Computed values

Calculations on TaW(101) (No. 74) (outermost layer W, subsurface Ta) with r2SCAN meta-GGA yield a shift of the outer W atoms toward the vacuum, relative to the slab midplane of -0.20 angstrom.
Calculations on a random solid solution of GdVxGa1−xO3 (x = 0.875) (No. 62) with r2SCAN+U yield an atomic volume of 11.5 A^3/atom.
With r2SCAN meta-GGA, we obtain for Ca4O6Pt(01-12) (No. 167) (outermost layer half a plane of O, subsurface half a plane of PtO and Ca, from the bulk band edges) an ionization potential of 5.39 eV.
Calculations on cesium-site potassium in CsOH·2H2O (No. 29) (Wyck. 4a, frac. coords. 0.15 0.4 0.39) with r2SCAN with HSE06 band edges yield a charge-state transition level (1+/0) referenced to the VBM of 1.82 eV and a charge-state transition level (1+/0) under the CBM of 4.61 eV.
With HSE06 hybrid DFT, we obtain for a hafnium–vacancy defect pair (Hf_In–V_In) in IGZO (No. 10) (long-range-ordered alloy) (remark: Hf_In–v_In can rearrange into a lower defect; shallow levels aren't counted) a minimum stable defect charge q of -2 e.
With RPA+ on HSE06's orbitals, we obtain for vacancy-assisted diffusion of substitutional chlorine on tellurium sites in zinc telluride (3+ charge state) (remark: The guest and the vacancy have formal charges of one sign, so they may repel, and be kept together only by the definition; The lowest form's or the saddle's largest moves, in the smaller cell and then in HSE06, add up to over 0.8 Å, so HSE06's value is less sure; this method missed its lab check) an energy barrier for migration in three dimensions of 1.36 eV.
Calculations on Ba2CoB6O12 (R-3) with r2SCAN+U yield a B–O nearest-neighbor distance of 1.32 angstrom, a Co–O nearest-neighbor distance of 2.15 angstrom and a Ba–O nearest-neighbor distance of 2.74 angstrom.
Calculations on Mg3NiO4(310) (No. 221) (outermost layer NiO (out of MgNiO2), subsurface half a plane of Mg2O2 and MgNiO2, from the bulk band edges) with r2SCAN+U yield an E_vac − E_CBM of 1.78 eV.